DFT results

Calculations on TaTi2N3 (space group R32) with PET-OMat-S (machine-learned potential) yield a volume per atom of 10.2 Å^3/atom. With r2SCAN+D3(BJ), we obtain for InBNAs (space group P-6m2) (at 0.5 GPa) a cell parameter a of 3.461 angstrom, a lattice parameter c of 7.340 angstrom, a density of 4.680 g/cm³, an average nearest-neighbor distance of 1.998 angstrom and an average nearest-neighbor distance at the 3-coordinate In site of 1.998 angstrom. Calculations on Li6NbAsO8 (space group P2) with SevenNet-l3i5 (machine-learned potential) yield a B_0 of 87 GPa. Calculations on HfSi2N4 (space group Pm) (-2% uniaxial deformation along [010]) with GFN1-xTB (tight binding) yield a calculated smallest valence-to-conduction band gap at the same k-point of 1.684 eV. Calculations on AgAl (space group R-3m) with PBE yield a DOS within ~0.2 eV of E_F of 0.358 states/eV per atom. With r2SCAN, we obtain for sphalerite-type CdTe (+1.6% uniaxial deformation along [001]) a calculated bandgap energy of 1.13 eV. Experiment gives unstrained CdTe (F-43m) a band gap of 1.4 eV (298 K, direct). With r2SCAN, we obtain for Sn2Ge3S2Te3 (space group Cm) a volume per atom of 27.2 Å^3/atom. With LDA, we obtain for Mn6SnBi (space group P-6m2) ((11-20) in-plane biaxial strain of -1%) a DOS within ~0.2 eV of E_F of 0.996 states/eV per atom, a spin polarization near the Fermi level of -2.84 % and a maximum site-projected spin moment of 2.127 μ_B.